First-principles data

FrLiPo [No. 129]
functional: r²SCAN+rVV10
energy separation between the two highest valence bands: 0.00 eV

AcPtI [P-3m1]
functional: r²SCAN+rVV10
energy separation between the two highest valence bands: 0.78 eV